* Hf3Rh2C2 in I4/mmm: DFT (r2SCAN) imaginary part of the dielectric constant due to interband transitions at 3 eV 13, imaginary part of the dielectric constant due to interband transitions at 5 eV 12
* Ca-Pd-Au compound CaPd5Au7 in Imm2: DFT (r2SCAN) imaginary part of the dielectric constant due to interband transitions at 3 eV 11, imaginary part of the dielectric constant due to interband transitions at 5 eV 5.0
* Ni-Pt compound NiPt in I4/mmm: DFT (r2SCAN) imaginary part of the dielectric constant due to interband transitions at 0.5 eV 138, imaginary part of the dielectric constant due to interband transitions at 0.75 eV 75, imaginary part of the dielectric constant due to interband transitions at 1 eV 48, imaginary part of the dielectric constant due to interband transitions at 1.25 eV 38, imaginary part of the dielectric constant due to interband transitions at 1.5 eV 33, imaginary part of the dielectric constant due to interband transitions at 2 eV 20
* Mg2Ir5B2P in P4/mbm: DFT (r2SCAN) imaginary part of the dielectric constant due to interband transitions at 3 eV 16, imaginary part of the dielectric constant due to interband transitions at 5 eV 9.3
* Ca-Ru-Ir-Ga compound Ca2RuIr3Ga4 in P-4m2: DFT (r2SCAN) imaginary part of the dielectric constant due to interband transitions at 0.5 eV 57, imaginary part of the dielectric constant due to interband transitions at 0.75 eV 50, imaginary part of the dielectric constant due to interband transitions at 1 eV 40, imaginary part of the dielectric constant due to interband transitions at 1.25 eV 34, imaginary part of the dielectric constant due to interband transitions at 1.5 eV 29, imaginary part of the dielectric constant due to interband transitions at 2 eV 22
* Ba-Au-Zn-Al compound BaAuZn2Al in I4mm: DFT (r2SCAN) imaginary part of the dielectric constant due to interband transitions at 0.5 eV 38, imaginary part of the dielectric constant due to interband transitions at 0.75 eV 38, imaginary part of the dielectric constant due to interband transitions at 1 eV 48, imaginary part of the dielectric constant due to interband transitions at 1.25 eV 43, imaginary part of the dielectric constant due to interband transitions at 1.5 eV 33, imaginary part of the dielectric constant due to interband transitions at 2 eV 18
* Ba-Mg-Ga compound Ba4Mg3Ga in P4/mmm: DFT (r2SCAN) imaginary part of the dielectric constant due to interband transitions at 0.5 eV 62, imaginary part of the dielectric constant due to interband transitions at 0.75 eV 43, imaginary part of the dielectric constant due to interband transitions at 1 eV 20, imaginary part of the dielectric constant due to interband transitions at 1.25 eV 15, imaginary part of the dielectric constant due to interband transitions at 1.5 eV 12, imaginary part of the dielectric constant due to interband transitions at 2 eV 13
* CuSe2 (copper diselenide) in C2/m: DFT (r2SCAN) imaginary part of the dielectric constant due to interband transitions at 3 eV 8.5, imaginary part of the dielectric constant due to interband transitions at 5 eV 6.3
* V-Fe-Al compound VFe9Al2 in P4/mmm: DFT (r2SCAN) imaginary part of the dielectric constant due to interband transitions at 0.5 eV 65, imaginary part of the dielectric constant due to interband transitions at 0.75 eV 61, imaginary part of the dielectric constant due to interband transitions at 1 eV 49, imaginary part of the dielectric constant due to interband transitions at 1.25 eV 48, imaginary part of the dielectric constant due to interband transitions at 1.5 eV 38, imaginary part of the dielectric constant due to interband transitions at 2 eV 28
* Sc-Mg-Rh compound ScMgRh2 in Fm-3m: DFT (r2SCAN) imaginary part of the dielectric constant due to interband transitions at 3 eV 7.6, imaginary part of the dielectric constant due to interband transitions at 5 eV 10
* YRhGe in P-62m: DFT (r2SCAN) imaginary part of the dielectric constant due to interband transitions at 0.5 eV 19, imaginary part of the dielectric constant due to interband transitions at 0.75 eV 22, imaginary part of the dielectric constant due to interband transitions at 1 eV 33, imaginary part of the dielectric constant due to interband transitions at 1.25 eV 27, imaginary part of the dielectric constant due to interband transitions at 1.5 eV 18, imaginary part of the dielectric constant due to interband transitions at 2 eV 12
* Sc6Pd5Pt in Immm: DFT (r2SCAN) imaginary part of the dielectric constant due to interband transitions at 0.5 eV 21, imaginary part of the dielectric constant due to interband transitions at 0.75 eV 12, imaginary part of the dielectric constant due to interband transitions at 1 eV 15, imaginary part of the dielectric constant due to interband transitions at 1.25 eV 9.4, imaginary part of the dielectric constant due to interband transitions at 1.5 eV 6.9, imaginary part of the dielectric constant due to interband transitions at 2 eV 4.9
* NbNi3 in Pmmn: DFT (r2SCAN) imaginary part of the dielectric constant due to interband transitions at 3 eV 28, imaginary part of the dielectric constant due to interband transitions at 5 eV 10
* Rb-Na-In compound RbNaIn4 in P6/mmm: DFT (r2SCAN) imaginary part of the dielectric constant due to interband transitions at 3 eV 9.4, imaginary part of the dielectric constant due to interband transitions at 5 eV 3.1
* ZrPd5Au6 in Cmmm: DFT (r2SCAN) imaginary part of the dielectric constant due to interband transitions at 0.5 eV 86, imaginary part of the dielectric constant due to interband transitions at 0.75 eV 55, imaginary part of the dielectric constant due to interband transitions at 1 eV 40, imaginary part of the dielectric constant due to interband transitions at 1.25 eV 32, imaginary part of the dielectric constant due to interband transitions at 1.5 eV 31, imaginary part of the dielectric constant due to interband transitions at 2 eV 23
* MnCuAu2 in Fm-3m: DFT (r2SCAN) imaginary part of the dielectric constant due to interband transitions at 3 eV 11, imaginary part of the dielectric constant due to interband transitions at 5 eV 4.4